DFT results

formula & symmetry & system & expt. & theory & result \\
\hline
L12 GaFe3 (111) & - & - & - & BEEF-vdW, on RPBE's structures & energy of adsorption Ead of oxygen at the BEEF-vdW level -0.50 eV \\
U2O2Se (01-11) & P-3m1 & - & - & r2SCAN & non-dissociative H2 adsorption energy with the r2SCAN functional -0.11 eV \\
SrAl4O7 (strontium dialuminate) & C2/c & - & SrAl4O7 (C2/c): optical gap 5.11 eV (powder, doped with 15% Dy3+, combustion synthesis, UV absorption); SrAl4O7 (β, orthorhombic, Cmme): density 4.84 g/cm³ (single crystal, X-ray density, phase prepared at high pressure) & HSE06 & computed min. direct gap 5.54 eV; computed electronic band gap Eg with SOC included 5.54 eV; D_calc 3.25 g/cm^3; energy above the lowest-energy combination of other phases 1 meV/atom \\
Bi4O3(BO3)2 & P21/c & (111) surface & - & r²SCAN+rVV10 & E_surf 0.8 J/m^2 \\
BaS3 & P21212 & - & - & r²SCAN+rVV10 & formation energy per atom -1.3 eV/atom \\
GeMoO2 & Cmce & - & - & HSE06 & computed band gap 0.0 eV \\
Na3LuF6 & R3 & - & - & r²SCAN0 & cell volume per atom 14 Å³ per atom \\
AlNa3P2 & Ibam & - & - & r2SCAN & bulk elastic modulus 30 GPa \\